{"formula": "the gas-phase protolysis MoO2F2 + (CH3)2NNH2 → MoO2(CH3N(CH3)NH)F + HF", "xc": "PBE0-D3(BJ)//ωB97X-D3(BJ)", "remark": "the same calculation in ωB97M-V missed its lab check on activation energies; the saddle lies below the separated products", "activation enthalpy at 298 K (from separated reactants, singlet path) [kJ/mol]": -6.7}